First-principles data

HfMoN2 (P-6m2), +1.5% shear strain between [11-20] and [0001]; DFT (PBEsol); density of states within about 0.2 eV of the Fermi level: 0.279 states/eV per atom; mean Fermi velocity: 2.495 10⁵ m/s; energy relative to the unstrained cell: 1.478 meV/atom; shear stress: 2.933 GPa
PbSiGe2 (P-4m2); DFT (LDA); density of states within about 0.2 eV of the Fermi level: 0.085 states/eV per atom